First-principles data

| formula | case | theory | remark | result |
|---|---|---|---|---|
| TiN(111) with F adsorbed at full coverage in the would-be N positions of the next layer | reaction Ru(dmbd)(CO)3 → Ru(dmbd)(CO)2* + CO (Ru(dmbd)(CO)3 = tricarbonyl(2,3-dimethylbutadiene)ruthenium), slab cell with a surface area of 0.93 nm² | RPBE//r²SCAN+rVV10 | r2SCAN+rVV10 missed its lab check on barriers; a higher saddle may lie on the way | activation barrier relative to the adsorbed state 1.91 eV; transition-state level, with the zero of energy at the separated reactants 2.20 eV |
| a-HfO₂ (6.7 OH/nm²) | trimethylindium adsorbed on a full inhibitor layer of butanethiol (bound by BuSH + OH* → C4H9S* + H2O; 3.3 per nm²), slab cell with a surface area of 1.19 nm² | transition-state theory on rev-vdW-DF2//r²SCAN+rVV10 | not checked against measurements; one patch of a glass that a learned potential made; with estimated vibrations | activation energy for molecular desorption from the Arrhenius equation at 250 °C 0.77 eV; log10 of the rate constant for non-dissociative desorption in s⁻¹ at 150 °C 9.9; log10 of the rate constant for non-dissociative desorption in s⁻¹ at 250 °C 11.6; log10 of the rate constant for non-dissociative desorption in s⁻¹ at 350 °C 12.8 |
| a-SiO₂ (4.1 OH/nm²) | reaction O-H* + Si(NCO)4 → O-Si(NCO)3* + HNCO at a full inhibitor layer of (dimethylamino)trimethylsilane (bound by SiMe3(NMe2) + H* → SiC3H9* + C2H7N; 2.8 per nm²), less one molecule per cell,, slab cell with a surface area of 1.45 nm² | r²SCAN+rVV10 | one patch of a glass that a learned potential made; the slab has a lower form | reacting H···N separation at the transition state 1.29 Å; reacting Si···O separation at the transition state 1.79 Å; reacting O···H separation at the transition state 1.21 Å; reacting Si···N separation at the transition state 1.94 Å |
| W(110), with half a layer of O in threefold hollows (2×1) | bis(ethylcyclopentadienyl)ruthenium adsorbed on a full inhibitor layer of aniline (bound by aniline → C6H6N* + ½ H2; 3.5 per nm²), less one molecule per cell,, 1.70 nm² cell | r²SCAN+rVV10 | not checked against measurements | non-dissociative adsorption energy (negative if bound) -1.20 eV |
| bare Cu(111) | reaction [C6H6N]* + RuCpEt(CO)2 → Et* + [C6H6N]Ru(C5H5)(CO)2 (RuCpEt(CO)2 = dicarbonyl(cyclopentadienyl)(ethyl)ruthenium) at a full inhibitor layer of aniline (bound by aniline → C6H6N* + ½ H2; 5.4 per nm²), 1.48 nm² cell | rev-vdW-DF2//r²SCAN+rVV10 | not checked against measurements; a surface atom is drawn up, over an unknown barrier; an inhibitor lifts off the surface, over an unknown barrier; from a constrained structure, not a true saddle | transition-state level, with the zero of energy at the separated reactants 2.86 eV; activation barrier relative to the adsorbed state 3.29 eV |
| bare Ru(0001) slab | reaction Ru(EtCp)2 → C14H17Ru* + H* (by C-H scission; Ru(EtCp)2 = bis(ethylcyclopentadienyl)ruthenium) at a full inhibitor layer of benzoic acid (bound by PhCOOH → C7H5O2* + ½ H2; 1.9 per nm²), slab cell with a surface area of 1.57 nm² | r²SCAN+rVV10 | the inhibitors move aside, over an unknown barrier | Bader charge of the reacting Ru atom at the transition state 0.11 e; Bader charge of the reacting C atom at the transition state -0.26 e; Bader charge of the reacting H atom at the transition state -0.05 e |